Simulation summary

SnSiC2 [P3m1], -0.75% biaxial strain in the (0001) plane
functional: GW (G₀W₀@PBE)
theoretical band gap: 2.29 eV